Relaxed structures from a DFT study of Ti substituting for Al at the coincidence interface of NiAl(110) with Ta-terminated WC-type TaN(0001)

They can include metastable forms and reference structures, such as a clean host or a free molecule. Learned potentials proposed many of the starting structures, and made any amorphous part.

A periodic cell (Al77N60Ni78Ta80Ti), relaxed in r2SCAN with the first 66 atoms held:
296
Lattice="-8.5906 8.0993 0 -5.7271 -12.149 0 -0.0582 0.4346 23.472" pbc="T T T"
Ni -6.718 -8.091 0.208
Ni -8.602 -3.862 0.227
Ni -9.191 -7.837 0.317
Ni -6.102 -4.305 0.259
Ni -3.56 -4.176 0.258
Ni -12.082 -3.805 0.308
Ni -11.728 -0.152 0.332
Ni -0.564 -0.095 0.284
Ni -8.913 0.208 0.302
Ni -9.167 4.173 0.252
Ni -5.968 4.305 0.345
Al -4.942 -9.923 0.364
Al -4.818 -6.424 0.356
Al -10.448 -5.653 0.384
Al -2.179 -2.166 0.442
Al -10.343 -2.115 0.378
Al -7.555 -1.764 0.414
Al -1.997 1.885 0.4
Al -10.459 2.085 0.374
Al -7.443 2.376 0.408
Al -7.668 6.096 0.378
Al -4.993 -2.033 0.492
Ni -3.462 -0.178 0.512
Ni -6.156 0.343 0.475
Al -4.598 2.141 0.517
Al -7.687 -6.005 0.758
N -4.347 -6.405 20.047
N -5.057 -9.253 20.054
N -7.192 -7.238 20.104
N -9.377 -5.212 20.108
N -6.496 -4.389 20.088
N -3.619 -3.574 20.053
N -11.529 -3.186 20.069
N -8.662 -2.391 20.101
N -5.774 -1.571 20.094
N -2.891 -0.736 20.09
N -10.801 -0.348 20.075
N -7.946 0.446 20.101
N -5.075 1.257 20.11
N -2.199 2.089 20.079
N -10.095 2.502 20.054
N -7.24 3.281 20.074
N -4.354 4.089 20.077
N -9.35 5.323 20.077
N -6.504 6.116 20.08
N -8.64 8.171 20.066
Ta -6.258 -10.439 21.516
Ta -8.389 -8.433 21.543
Ta -5.473 -7.631 21.539
Ta -10.57 -6.49 21.504
Ta -4.807 -4.744 21.475
Ta -12.706 -4.4 21.525
Ta -6.971 -2.798 21.55
Ta -4.045 -1.955 21.532
Ta -12.017 -1.556 21.528
Ta -1.183 -1.141 21.531
Ta -9.159 -0.771 21.541
Ta -11.3 1.288 21.519
Ta -8.502 2.066 21.524
Ta -5.632 2.887 21.543
Ta -10.563 4.123 21.522
Ta -7.689 4.861 21.549
Ta -7.681 -5.612 21.599
Ta -9.924 -3.611 21.555
Ta -6.274 0.002 21.598
Ta -3.388 0.92 21.597
Ni -3.377 -6.102 2.346
Ni -11.928 -1.97 2.34
Ni -6.301 -10.108 2.408
Al -4.815 -8.115 2.395
Ni -11.884 -5.941 2.376
Al -4.807 -4.05 2.412
Al -13.406 -3.989 2.356
Al -1.966 -4.04 2.372
Al -10.446 -3.923 2.399
Ni -8.964 -1.927 2.428
Al -1.954 -0.01 2.428
Al -10.433 0.055 2.373
Ni -9.015 2.123 2.374
Al -7.602 4.18 2.374
Ni -9.121 6.114 2.378
Al -7.698 -8.07 2.472
Ni -6.164 -6.069 2.536
Al -7.587 -3.967 2.467
Ni -3.458 -2.009 2.511
Ni -6.225 -1.93 2.541
Al -7.604 0.132 2.45
Al -4.805 0.07 2.517
Ni -6.15 2.144 2.49
Ni -3.337 2.05 2.524
Al -4.755 4.151 2.453
Ni -9.134 -5.991 2.58
Ni -11.938 -3.954 4.379
Ni -3.359 -3.965 4.423
Al -13.371 -1.96 4.391
Al -10.483 -1.958 4.409
Al -1.913 -1.973 4.443
Ni -0.488 0.047 4.416
Ni -11.904 0.05 4.389
Al -10.49 2.091 4.391
Ni -9.059 4.124 4.369
Ni -6.195 4.106 4.447
Al -7.628 6.144 4.401
Al -7.645 -10.067 4.483
Ni -9.1 -8.024 4.518
Ni -6.221 -8.033 4.459
Al -10.539 -5.995 4.517
Al -7.651 -6.017 4.518
Al -4.745 -6.029 4.461
Ni -9.064 -3.992 4.473
Ni -6.215 -4.018 4.486
Al -7.643 -1.964 4.518
Al -4.813 -1.961 4.536
Ni -3.362 0.045 4.508
Ni -9.047 0.071 4.458
Ni -6.224 0.08 4.538
Al -7.635 2.106 4.467
Al -4.777 2.088 4.529
Ni -6.19 -10.029 6.436
Al -4.742 -8.02 6.431
Ni -3.321 -5.974 6.429
Al -13.371 -3.975 6.403
Ni -11.926 -1.964 6.416
Al -10.499 0.066 6.436
Al -10.47 4.121 6.416
Al -7.61 4.102 6.44
Ni -9.037 6.139 6.445
Al -7.638 -8.02 6.509
Ni -11.963 -5.992 6.507
Ni -6.201 -6.023 6.508
Al -10.519 -3.998 6.468
Al -7.662 -3.993 6.531
Al -4.802 -3.975 6.458
Ni -9.097 -1.975 6.5
Ni -3.318 -1.961 6.488
Al -7.657 0.054 6.543
Al -1.906 0.077 6.457
Ni -9.072 2.09 6.464
Ni -6.211 2.061 6.547
Ni -3.339 2.11 6.515
Al -4.799 4.108 6.548
Ni -9.094 -6.021 6.568
Ni -6.243 -1.958 6.568
Al -4.774 0.064 6.559
Ni -12.02 -4.02 8.427
Ni -3.374 -3.945 8.369
Al -13.355 -1.942 8.44
Ni -11.901 0.046 8.435
Ni -0.475 0.104 8.401
Ni -8.997 4.082 8.392
Al -7.591 -9.989 8.514
Ni -6.128 -7.974 8.466
Al -4.741 -5.957 8.491
Ni -6.179 -3.929 8.547
Al -10.537 -2.027 8.504
Al -4.728 -1.89 8.524
Al -1.84 -1.926 8.492
Ni -9.159 0.015 8.529
Ni -3.235 0.101 8.531
Al -10.533 2.075 8.462
Al -7.653 6.089 8.533
Ni -9.04 -8.015 8.569
Al -10.568 -6.076 8.567
Al -7.618 -5.955 8.576
Ni -9.149 -4.023 8.555
Al -7.701 -1.98 8.581
Ni -6.232 0.048 8.624
Al -7.685 2.014 8.55
Al -4.721 2.064 8.581
Ni -6.249 4.015 8.591
Al -10.492 4.138 10.191
Al -13.565 -4.023 10.431
Ni -6.112 -9.786 10.477
Al -4.587 -7.966 10.457
Al -7.454 -7.781 10.542
Al -10.759 -4.22 10.5
Ni -11.99 -2.219 10.46
Al -1.824 0.265 10.538
Ni -5.976 -5.829 10.597
Ni -3.435 -5.793 10.592
Al -7.679 -4.02 10.57
Ti -4.717 -3.652 10.595
Ni -6.391 -1.792 10.636
Al -10.592 -0.127 10.55
Al -4.628 -0.143 10.583
Al -7.825 0.215 10.592
Ni -5.988 1.857 10.637
Al -7.668 3.708 10.595
Al -4.737 4.102 10.579
Ni -9.168 -5.975 10.698
Ni -9.172 -2.108 10.662
Ni -9.574 2.028 10.745
Ni -3.181 2.237 10.652
Ni -8.943 5.88 10.706
Ni -6.419 5.942 10.697
Ni -2.863 -1.848 10.756
Ta -6.287 -10.52 12.835
Ta -11.995 -1.505 12.83
Ta -10.58 4.112 12.821
Ta -8.503 -8.458 12.909
Ta -5.632 -7.643 12.887
Ta -10.557 -6.406 12.898
Ta -7.681 -5.67 12.877
Ta -4.84 -4.869 12.94
Ta -12.639 -4.393 12.882
Ta -9.779 -3.557 12.893
Ta -6.983 -2.775 12.911
Ta -4.181 -1.996 12.9
Ta -1.245 -1.179 12.888
Ta -9.119 -0.717 12.907
Ta -6.279 0.062 12.901
Ta -3.425 0.857 12.886
Ta -11.265 1.284 12.875
Ta -8.33 2.093 12.886
Ta -5.572 2.913 12.914
Ta -7.674 4.969 12.949
N -5.082 -9.271 14.323
N -9.347 -5.204 14.346
N -3.651 -3.59 14.336
N -11.487 -3.162 14.329
N -2.932 -0.766 14.339
N -10.792 -0.34 14.341
N -2.223 2.07 14.336
N -10.062 2.482 14.321
N -9.363 5.329 14.342
N -8.642 8.15 14.331
N -7.241 -7.246 14.361
N -4.353 -6.448 14.363
N -6.51 -4.408 14.356
N -8.645 -2.358 14.36
N -5.802 -1.567 14.37
N -7.917 0.466 14.37
N -5.071 1.275 14.355
N -7.21 3.315 14.383
N -4.367 4.122 14.376
N -6.483 6.144 14.367
Ta -11.989 -1.561 15.749
Ta -10.555 4.107 15.745
Ta -6.263 -10.476 15.751
Ta -8.415 -8.452 15.779
Ta -5.551 -7.647 15.764
Ta -10.555 -6.414 15.784
Ta -7.697 -5.613 15.779
Ta -4.833 -4.808 15.775
Ta -12.701 -4.387 15.762
Ta -9.839 -3.58 15.772
Ta -6.981 -2.779 15.786
Ta -4.116 -1.968 15.774
Ta -1.253 -1.156 15.764
Ta -9.124 -0.747 15.779
Ta -6.262 0.059 15.786
Ta -3.401 0.863 15.774
Ta -11.271 1.273 15.759
Ta -8.409 2.089 15.775
Ta -5.547 2.895 15.789
Ta -7.694 4.923 15.787
N -5.068 -9.259 17.198
N -7.219 -7.232 17.221
N -4.353 -6.427 17.203
N -9.36 -5.206 17.224
N -6.508 -4.402 17.222
N -3.633 -3.584 17.204
N -11.51 -3.18 17.206
N -8.649 -2.373 17.224
N -5.785 -1.563 17.226
N -2.919 -0.749 17.216
N -10.796 -0.348 17.207
N -7.93 0.46 17.225
N -5.067 1.267 17.23
N -2.205 2.078 17.213
N -10.081 2.491 17.201
N -7.216 3.294 17.226
N -4.354 4.101 17.225
N -9.367 5.324 17.208
N -6.499 6.136 17.217
N -8.645 8.159 17.202
Ta -6.26 -10.466 18.643
Ta -5.545 -7.631 18.648
Ta -4.83 -4.797 18.639
Ta -12.704 -4.398 18.648
Ta -11.989 -1.56 18.644
Ta -11.274 1.276 18.642
Ta -10.555 4.115 18.638
Ta -8.408 -8.448 18.663
Ta -10.557 -6.427 18.659
Ta -7.694 -5.614 18.682
Ta -9.843 -3.591 18.665
Ta -6.982 -2.778 18.67
Ta -4.11 -1.958 18.659
Ta -1.246 -1.15 18.653
Ta -9.128 -0.758 18.664
Ta -6.261 0.052 18.68
Ta -3.396 0.869 18.674
Ta -8.414 2.076 18.657
Ta -5.548 2.881 18.67
Ta -7.695 4.916 18.659

A periodic cell (Al77N60Ni78Ta80Ti), relaxed in r2SCAN with the first 66 atoms held:
296
Lattice="-8.5906 8.0993 0 -5.7271 -12.149 0 -0.0582 0.4346 23.472" pbc="T T T"
Ni -6.718 -8.091 0.208
Ni -8.602 -3.862 0.227
Ni -9.191 -7.837 0.317
Ni -6.102 -4.305 0.259
Ni -3.56 -4.176 0.258
Ni -12.082 -3.805 0.308
Ni -11.728 -0.152 0.332
Ni -0.564 -0.095 0.284
Ni -8.913 0.208 0.302
Ni -9.167 4.173 0.252
Ni -5.968 4.305 0.345
Al -4.942 -9.923 0.364
Al -4.818 -6.424 0.356
Al -10.448 -5.653 0.384
Al -2.179 -2.166 0.442
Al -10.343 -2.115 0.378
Al -7.555 -1.764 0.414
Al -1.997 1.885 0.4
Al -10.459 2.085 0.374
Al -7.443 2.376 0.408
Al -7.668 6.096 0.378
Al -4.993 -2.033 0.492
Ni -3.462 -0.178 0.512
Ni -6.156 0.343 0.475
Al -4.598 2.141 0.517
Al -7.687 -6.005 0.758
N -4.347 -6.405 20.047
N -5.057 -9.253 20.054
N -7.192 -7.238 20.104
N -9.377 -5.212 20.108
N -6.496 -4.389 20.088
N -3.619 -3.574 20.053
N -11.529 -3.186 20.069
N -8.662 -2.391 20.101
N -5.774 -1.571 20.094
N -2.891 -0.736 20.09
N -10.801 -0.348 20.075
N -7.946 0.446 20.101
N -5.075 1.257 20.11
N -2.199 2.089 20.079
N -10.095 2.502 20.054
N -7.24 3.281 20.074
N -4.354 4.089 20.077
N -9.35 5.323 20.077
N -6.504 6.116 20.08
N -8.64 8.171 20.066
Ta -6.258 -10.439 21.516
Ta -8.389 -8.433 21.543
Ta -5.473 -7.631 21.539
Ta -10.57 -6.49 21.504
Ta -4.807 -4.744 21.475
Ta -12.706 -4.4 21.525
Ta -6.971 -2.798 21.55
Ta -4.045 -1.955 21.532
Ta -12.017 -1.556 21.528
Ta -1.183 -1.141 21.531
Ta -9.159 -0.771 21.541
Ta -11.3 1.288 21.519
Ta -8.502 2.066 21.524
Ta -5.632 2.887 21.543
Ta -10.563 4.123 21.522
Ta -7.689 4.861 21.549
Ta -7.681 -5.612 21.599
Ta -9.924 -3.611 21.555
Ta -6.274 0.002 21.598
Ta -3.388 0.92 21.597
Ni -3.382 -6.098 2.349
Ni -11.928 -1.97 2.341
Ni -6.306 -10.107 2.408
Al -4.819 -8.115 2.393
Ni -11.889 -5.936 2.377
Al -13.411 -3.987 2.357
Al -4.812 -4.046 2.414
Al -1.969 -4.037 2.372
Al -10.449 -3.921 2.401
Ni -8.966 -1.925 2.43
Al -1.959 -0.008 2.428
Al -10.436 0.057 2.371
Al -7.607 0.134 2.45
Ni -9.02 2.127 2.375
Al -7.606 4.181 2.376
Ni -9.123 6.116 2.383
Al -7.705 -8.069 2.47
Ni -6.166 -6.068 2.539
Al -7.591 -3.965 2.468
Ni -3.461 -2.006 2.51
Ni -6.23 -1.928 2.542
Al -4.808 0.07 2.518
Ni -6.153 2.144 2.492
Ni -3.343 2.053 2.528
Al -4.76 4.154 2.453
Ni -9.138 -5.987 2.578
Ni -11.944 -3.95 4.38
Ni -3.364 -3.963 4.418
Al -13.378 -1.957 4.393
Al -10.488 -1.956 4.41
Al -1.924 -1.969 4.448
Ni -11.909 0.047 4.378
Ni -0.496 0.05 4.417
Al -10.498 2.094 4.392
Ni -9.068 4.127 4.374
Ni -6.202 4.109 4.449
Al -7.634 6.147 4.404
Al -7.653 -10.065 4.484
Ni -9.108 -8.022 4.517
Ni -6.23 -8.035 4.45
Al -10.547 -5.992 4.517
Al -7.66 -6.014 4.516
Al -4.751 -6.025 4.47
Ni -9.068 -3.989 4.478
Ni -6.225 -4.015 4.487
Al -7.647 -1.96 4.522
Al -4.818 -1.959 4.539
Ni -3.371 0.048 4.512
Ni -9.055 0.076 4.456
Ni -6.23 0.084 4.539
Al -7.641 2.111 4.469
Al -4.785 2.092 4.53
Ni -6.204 -10.031 6.433
Al -4.751 -8.021 6.423
Ni -3.336 -5.96 6.449
Al -13.379 -3.97 6.404
Ni -11.928 -1.964 6.414
Al -10.511 0.074 6.436
Al -10.489 4.131 6.424
Al -7.619 4.106 6.447
Ni -9.041 6.142 6.447
Al -7.649 -8.013 6.509
Ni -11.973 -5.988 6.511
Ni -6.208 -6.013 6.516
Al -10.526 -3.995 6.475
Al -7.663 -3.985 6.546
Al -4.813 -3.948 6.46
Ni -9.105 -1.97 6.505
Ni -3.327 -1.941 6.5
Al -7.674 0.066 6.543
Al -1.911 0.082 6.458
Ni -9.082 2.103 6.462
Ni -3.353 2.109 6.518
Ni -9.11 -6.013 6.563
Ni -6.259 -1.935 6.577
Al -4.784 0.069 6.558
Ni -6.218 2.063 6.555
Al -4.808 4.114 6.552
Ni -12.033 -4.016 8.435
Ni -3.386 -3.917 8.38
Al -13.362 -1.938 8.438
Ni -11.918 0.053 8.43
Ni -0.482 0.121 8.407
Ni -9.014 4.097 8.401
Al -7.613 -9.99 8.51
Ni -6.144 -7.983 8.462
Ti -4.766 -5.936 8.536
Al -10.546 -2.024 8.51
Al -1.84 -1.908 8.491
Ni -9.172 0.021 8.534
Ni -3.25 0.102 8.533
Al -7.703 2.025 8.549
Al -10.532 2.08 8.472
Al -7.664 6.098 8.536
Ni -9.05 -8.01 8.579
Al -10.575 -6.069 8.569
Al -7.646 -5.948 8.573
Ni -9.159 -4.009 8.568
Ni -6.189 -3.904 8.581
Al -7.713 -1.958 8.592
Al -4.746 -1.881 8.554
Ni -6.242 0.066 8.614
Al -4.733 2.077 8.584
Ni -6.262 4.023 8.601
Al -10.533 4.141 10.198
Al -13.584 -4.031 10.444
Ni -6.143 -9.798 10.463
Al -4.589 -7.998 10.473
Al -7.444 -7.765 10.542
Al -10.774 -4.226 10.508
Ni -12.003 -2.223 10.466
Al -1.842 0.267 10.542
Ni -5.987 -5.811 10.621
Ni -3.465 -5.777 10.636
Al -7.688 -4.021 10.579
Al -4.729 -3.61 10.565
Ni -6.388 -1.765 10.649
Al -10.596 -0.128 10.552
Al -4.648 -0.08 10.58
Al -7.83 0.215 10.591
Ni -6.031 1.89 10.619
Al -7.701 3.717 10.598
Al -4.752 4.115 10.582
Ni -9.168 -5.97 10.7
Ni -9.174 -2.112 10.671
Ni -2.9 -1.827 10.717
Ni -3.2 2.243 10.659
Ni -8.977 5.864 10.7
Ni -6.448 5.944 10.702
Ni -9.603 2.041 10.761
Ta -6.28 -10.523 12.826
Ta -11.984 -1.503 12.833
Ta -10.544 4.105 12.829
Ta -8.498 -8.456 12.906
Ta -5.63 -7.637 12.893
Ta -10.558 -6.407 12.902
Ta -7.691 -5.667 12.892
Ta -4.841 -4.874 12.917
Ta -12.634 -4.389 12.888
Ta -9.775 -3.565 12.895
Ta -6.978 -2.779 12.906
Ta -4.192 -1.996 12.87
Ta -1.241 -1.184 12.883
Ta -9.113 -0.722 12.909
Ta -6.277 0.061 12.901
Ta -3.424 0.851 12.891
Ta -11.248 1.28 12.888
Ta -8.327 2.087 12.889
Ta -5.567 2.908 12.909
Ta -7.665 4.971 12.953
N -5.076 -9.27 14.322
N -3.647 -3.593 14.319
N -11.481 -3.164 14.333
N -2.931 -0.77 14.33
N -10.787 -0.342 14.347
N -2.22 2.068 14.333
N -10.053 2.479 14.324
N -9.356 5.33 14.341
N -8.639 8.15 14.329
N -7.238 -7.247 14.364
N -4.352 -6.44 14.354
N -9.347 -5.205 14.354
N -6.505 -4.414 14.352
N -8.638 -2.36 14.362
N -5.797 -1.569 14.36
N -7.914 0.464 14.373
N -5.067 1.271 14.356
N -7.206 3.314 14.383
N -4.364 4.12 14.375
N -6.48 6.145 14.37
Ta -6.26 -10.477 15.749
Ta -10.555 4.107 15.743
Ta -8.412 -8.454 15.779
Ta -5.548 -7.648 15.764
Ta -10.552 -6.415 15.786
Ta -7.694 -5.614 15.782
Ta -4.829 -4.808 15.768
Ta -12.699 -4.387 15.764
Ta -9.835 -3.581 15.775
Ta -6.976 -2.781 15.783
Ta -4.114 -1.972 15.763
Ta -11.986 -1.561 15.751
Ta -1.252 -1.156 15.761
Ta -9.12 -0.749 15.781
Ta -6.258 0.057 15.785
Ta -3.398 0.861 15.773
Ta -11.269 1.272 15.762
Ta -8.405 2.087 15.777
Ta -5.544 2.893 15.788
Ta -7.691 4.923 15.788
N -5.066 -9.26 17.198
N -7.216 -7.234 17.221
N -4.352 -6.427 17.202
N -9.358 -5.207 17.226
N -6.504 -4.402 17.221
N -3.631 -3.585 17.199
N -11.508 -3.18 17.208
N -8.645 -2.374 17.225
N -5.781 -1.565 17.223
N -2.918 -0.751 17.213
N -10.794 -0.349 17.208
N -7.928 0.458 17.226
N -5.065 1.266 17.229
N -2.203 2.077 17.212
N -10.078 2.491 17.201
N -7.214 3.293 17.226
N -4.352 4.1 17.225
N -9.365 5.323 17.207
N -6.497 6.135 17.218
N -8.644 8.159 17.201
Ta -6.259 -10.467 18.642
Ta -5.544 -7.631 18.648
Ta -4.829 -4.797 18.637
Ta -12.704 -4.398 18.648
Ta -11.988 -1.561 18.645
Ta -11.273 1.276 18.642
Ta -10.554 4.115 18.637
Ta -8.407 -8.448 18.663
Ta -10.556 -6.428 18.66
Ta -7.693 -5.614 18.683
Ta -9.842 -3.592 18.666
Ta -6.98 -2.778 18.669
Ta -4.109 -1.958 18.656
Ta -1.246 -1.15 18.652
Ta -9.126 -0.758 18.665
Ta -6.26 0.051 18.68
Ta -3.395 0.868 18.673
Ta -8.413 2.076 18.657
Ta -5.547 2.88 18.67
Ta -7.694 4.916 18.659

A periodic cell (Al77N60Ni78Ta80Ti), relaxed in r2SCAN with the first 66 atoms held:
296
Lattice="-8.5906 8.0993 0 -5.7271 -12.149 0 -0.0582 0.4346 23.472" pbc="T T T"
Ni -6.718 -8.091 0.208
Ni -8.602 -3.862 0.227
Ni -9.191 -7.837 0.317
Ni -6.102 -4.305 0.259
Ni -3.56 -4.176 0.258
Ni -12.082 -3.805 0.308
Ni -11.728 -0.152 0.332
Ni -0.564 -0.095 0.284
Ni -8.913 0.208 0.302
Ni -9.167 4.173 0.252
Ni -5.968 4.305 0.345
Al -4.942 -9.923 0.364
Al -4.818 -6.424 0.356
Al -10.448 -5.653 0.384
Al -2.179 -2.166 0.442
Al -10.343 -2.115 0.378
Al -7.555 -1.764 0.414
Al -1.997 1.885 0.4
Al -10.459 2.085 0.374
Al -7.443 2.376 0.408
Al -7.668 6.096 0.378
Al -4.993 -2.033 0.492
Ni -3.462 -0.178 0.512
Ni -6.156 0.343 0.475
Al -4.598 2.141 0.517
Al -7.687 -6.005 0.758
N -4.347 -6.405 20.047
N -5.057 -9.253 20.054
N -7.192 -7.238 20.104
N -9.377 -5.212 20.108
N -6.496 -4.389 20.088
N -3.619 -3.574 20.053
N -11.529 -3.186 20.069
N -8.662 -2.391 20.101
N -5.774 -1.571 20.094
N -2.891 -0.736 20.09
N -10.801 -0.348 20.075
N -7.946 0.446 20.101
N -5.075 1.257 20.11
N -2.199 2.089 20.079
N -10.095 2.502 20.054
N -7.24 3.281 20.074
N -4.354 4.089 20.077
N -9.35 5.323 20.077
N -6.504 6.116 20.08
N -8.64 8.171 20.066
Ta -6.258 -10.439 21.516
Ta -8.389 -8.433 21.543
Ta -5.473 -7.631 21.539
Ta -10.57 -6.49 21.504
Ta -4.807 -4.744 21.475
Ta -12.706 -4.4 21.525
Ta -6.971 -2.798 21.55
Ta -4.045 -1.955 21.532
Ta -12.017 -1.556 21.528
Ta -1.183 -1.141 21.531
Ta -9.159 -0.771 21.541
Ta -11.3 1.288 21.519
Ta -8.502 2.066 21.524
Ta -5.632 2.887 21.543
Ta -10.563 4.123 21.522
Ta -7.689 4.861 21.549
Ta -7.681 -5.612 21.599
Ta -9.924 -3.611 21.555
Ta -6.274 0.002 21.598
Ta -3.388 0.92 21.597
Ni -3.383 -6.1 2.347
Ni -11.932 -1.971 2.341
Ni -6.304 -10.11 2.409
Al -4.821 -8.114 2.394
Ni -11.888 -5.938 2.374
Al -13.41 -3.988 2.357
Al -4.813 -4.047 2.409
Al -1.973 -4.037 2.371
Al -10.449 -3.92 2.402
Ni -8.967 -1.923 2.428
Al -1.96 -0.007 2.428
Al -10.438 0.057 2.373
Al -7.608 0.137 2.449
Ni -9.022 2.127 2.374
Al -7.608 4.183 2.375
Ni -9.127 6.116 2.379
Al -7.7 -8.066 2.471
Ni -6.169 -6.066 2.538
Al -7.589 -3.962 2.467
Ni -3.464 -2.005 2.509
Ni -6.229 -1.924 2.539
Al -4.808 0.075 2.517
Ni -6.153 2.148 2.491
Ni -3.339 2.057 2.524
Al -4.756 4.157 2.451
Ni -9.134 -5.983 2.579
Al -4.79 -10.055 4.392
Ni -3.375 -3.959 4.419
Ni -11.944 -3.949 4.384
Al -10.489 -1.951 4.409
Al -1.93 -1.964 4.444
Ni -11.915 0.051 4.386
Ni -0.499 0.05 4.416
Al -10.506 2.098 4.391
Ni -9.076 4.131 4.369
Ni -6.199 4.114 4.441
Al -7.636 6.151 4.399
Al -7.652 -10.059 4.484
Ni -9.1 -8.016 4.513
Ni -6.226 -8.028 4.458
Al -10.541 -5.986 4.514
Al -7.653 -6.007 4.52
Al -4.754 -6.021 4.464
Ni -9.064 -3.982 4.478
Ni -6.219 -4.011 4.488
Al -7.646 -1.952 4.519
Al -4.822 -1.951 4.534
Ni -9.057 0.079 4.453
Ni -6.23 0.094 4.536
Ni -3.373 0.054 4.513
Al -7.646 2.117 4.468
Al -4.78 2.1 4.526
Ni -6.202 -10.014 6.438
Al -4.754 -8.008 6.427
Ni -3.339 -5.956 6.441
Al -13.384 -3.962 6.407
Ni -11.935 -1.949 6.414
Al -10.508 0.083 6.434
Al -10.508 4.145 6.414
Al -7.625 4.127 6.429
Ni -9.057 6.158 6.434
Al -7.645 -8.003 6.508
Ni -11.968 -5.969 6.499
Ni -6.204 -6.001 6.518
Al -10.523 -3.982 6.471
Al -7.657 -3.97 6.54
Al -4.817 -3.95 6.465
Ni -9.1 -1.963 6.496
Ni -3.348 -1.935 6.499
Al -7.673 0.077 6.54
Al -1.917 0.093 6.459
Ni -9.104 2.122 6.457
Ni -6.215 2.084 6.542
Ni -3.345 2.121 6.521
Al -4.797 4.131 6.537
Ni -9.093 -5.998 6.568
Ni -6.247 -1.931 6.569
Al -4.789 0.085 6.561
Ni -12.03 -3.993 8.427
Ni -3.408 -3.915 8.382
Al -13.37 -1.921 8.439
Ni -11.917 0.065 8.426
Ni -0.491 0.129 8.409
Ni -9.037 4.119 8.376
Al -7.6 -9.966 8.52
Ni -6.137 -7.949 8.466
Al -4.753 -5.938 8.5
Al -10.543 -2.007 8.498
Al -1.862 -1.898 8.475
Ni -9.181 0.037 8.529
Ni -3.259 0.131 8.534
Al -7.712 2.037 8.507
Al -10.553 2.098 8.484
Al -7.666 6.112 8.525
Ni -9.038 -7.985 8.575
Al -10.574 -6.049 8.563
Al -7.625 -5.931 8.575
Ni -9.139 -3.992 8.555
Ni -6.184 -3.901 8.573
Al -7.7 -1.941 8.585
Al -4.752 -1.865 8.563
Ni -6.242 0.092 8.625
Al -4.732 2.104 8.579
Ni -6.259 4.047 8.555
Al -10.547 4.158 10.19
Al -13.573 -3.994 10.437
Ni -12.002 -2.185 10.446
Ni -6.123 -9.759 10.488
Al -4.598 -7.94 10.454
Al -7.456 -7.757 10.544
Al -10.757 -4.189 10.491
Al -10.604 -0.117 10.549
Al -1.837 0.278 10.544
Ni -6.013 -5.804 10.596
Ni -3.495 -5.76 10.628
Al -7.691 -3.999 10.572
Al -4.751 -3.602 10.572
Al -4.654 -0.052 10.582
Al -7.846 0.268 10.592
Ni -6.059 1.942 10.611
Ti -7.726 3.774 10.605
Al -4.761 4.126 10.578
Ni -9.152 -5.952 10.691
Ni -9.174 -2.093 10.658
Ni -2.926 -1.812 10.71
Ni -6.396 -1.737 10.654
Ni -3.198 2.251 10.655
Ni -9.002 5.922 10.669
Ni -6.449 5.971 10.7
Ni -9.637 2.055 10.801
Ta -6.278 -10.525 12.834
Ta -11.989 -1.508 12.83
Ta -10.528 4.097 12.819
Ta -8.496 -8.462 12.909
Ta -5.631 -7.644 12.888
Ta -10.555 -6.409 12.896
Ta -7.683 -5.666 12.882
Ta -4.841 -4.872 12.921
Ta -12.63 -4.389 12.885
Ta -9.771 -3.564 12.892
Ta -6.974 -2.779 12.905
Ta -4.189 -1.996 12.871
Ta -1.241 -1.185 12.881
Ta -9.119 -0.721 12.906
Ta -6.278 0.064 12.901
Ta -3.419 0.85 12.893
Ta -11.256 1.282 12.886
Ta -8.326 2.081 12.909
Ta -5.56 2.907 12.92
Ta -7.657 4.966 12.968
N -5.076 -9.272 14.322
N -9.343 -5.206 14.348
N -3.648 -3.594 14.317
N -11.481 -3.164 14.332
N -2.929 -0.773 14.331
N -10.788 -0.344 14.345
N -2.217 2.067 14.337
N -10.054 2.479 14.327
N -9.359 5.326 14.346
N -8.637 8.148 14.33
N -7.237 -7.247 14.361
N -4.354 -6.441 14.353
N -6.502 -4.414 14.351
N -8.636 -2.361 14.359
N -5.796 -1.568 14.36
N -7.913 0.46 14.38
N -5.065 1.267 14.361
N -7.202 3.309 14.391
N -4.361 4.12 14.379
N -6.47 6.149 14.376
Ta -10.555 4.106 15.743
Ta -6.259 -10.478 15.751
Ta -8.41 -8.454 15.78
Ta -5.547 -7.648 15.763
Ta -10.549 -6.416 15.785
Ta -7.692 -5.615 15.779
Ta -4.829 -4.808 15.768
Ta -12.697 -4.388 15.764
Ta -9.834 -3.582 15.772
Ta -6.975 -2.782 15.782
Ta -4.112 -1.973 15.763
Ta -11.986 -1.562 15.75
Ta -1.251 -1.158 15.761
Ta -9.12 -0.75 15.78
Ta -6.257 0.055 15.787
Ta -3.396 0.86 15.774
Ta -11.269 1.271 15.762
Ta -8.404 2.085 15.784
Ta -5.541 2.891 15.793
Ta -7.689 4.923 15.792
N -5.066 -9.26 17.199
N -7.216 -7.234 17.221
N -4.351 -6.428 17.201
N -9.356 -5.208 17.225
N -6.504 -4.403 17.22
N -3.63 -3.585 17.199
N -11.507 -3.181 17.207
N -8.645 -2.375 17.224
N -5.78 -1.566 17.224
N -2.917 -0.752 17.214
N -10.794 -0.35 17.208
N -7.927 0.456 17.227
N -5.063 1.265 17.231
N -2.202 2.077 17.214
N -10.079 2.49 17.202
N -7.213 3.293 17.229
N -4.35 4.1 17.227
N -9.365 5.323 17.207
N -6.495 6.136 17.219
N -8.643 8.158 17.201
Ta -6.258 -10.467 18.643
Ta -5.544 -7.632 18.648
Ta -4.829 -4.797 18.637
Ta -12.703 -4.398 18.649
Ta -11.988 -1.561 18.644
Ta -11.273 1.276 18.642
Ta -10.554 4.115 18.638
Ta -8.407 -8.448 18.664
Ta -10.555 -6.428 18.66
Ta -7.692 -5.614 18.682
Ta -9.842 -3.592 18.665
Ta -6.98 -2.779 18.669
Ta -4.108 -1.959 18.656
Ta -1.245 -1.15 18.652
Ta -9.126 -0.759 18.664
Ta -6.259 0.05 18.681
Ta -3.395 0.867 18.674
Ta -8.413 2.075 18.659
Ta -5.546 2.88 18.672
Ta -7.694 4.916 18.66
